Simulation summary

Q: What does ωB97X-D3(BJ) give for gaseous GaMe3(thf)⁺ (doublet, cation of: trimethyl(tetrahydrofuran)gallium)?
A: The maximum C–Ga–O valence angle is 105 deg.